{"formula": "SiH2Cl2 adsorbed on Si-terminated TaSi2(10-12) precovered with 15.7 F per nm²", "case": "slab area 1.53 × 10⁻¹⁴ cm² per cell", "xc": "rev-vdW-DF2", "remark": "the surface itself rearranges; the layer rearranges into a lower form than its reference; it may split as it lands; the search may have missed a lower arrangement of the layer; may include a further rebuilding of the surface", "r_max(Cl–Si), adsorbate-internal bonds [angstrom]": 2.06, "r_max(Si–H), adsorbate-internal bonds [angstrom]": 1.49}